First-principles data

SevenNet-0 (machine-learned potential) run on GaAlO3 (R-3, rhombohedral) finished: average volume per atom = 9 Å^3/atom